DFT results

At the HSE level, a neutral vacant molybdenum site (Va(Mo)) in Mo3Zn in Pm-3n, no. 223 (32-atom supercell) shows an electronic density of states near the Fermi level (within about 0.4 eV) of 0.505 states/eV per atom.